Calculated properties

YSiO [R-3m], (11-20) surface, 7.5 Å film | PBEsol | surface energy σ: 1.4 J/m²